1. Mg6MnS8 (space group Fm-3m, cubic): DFT-r2SCAN ρ_calc 2.76 g/cm³, energy relative to competing phases 14 meV per atom, cohesive energy 3.96 eV/atom